InMg3Ba2 (R-3m), in the Ba2Mg3Al lattice by DFT-r2SCAN -> average nearest-neighbor distance ⟨d_NN⟩ 3.398 Å, In-site bond length averaged over the 6 nearest neighbours 3.235 Å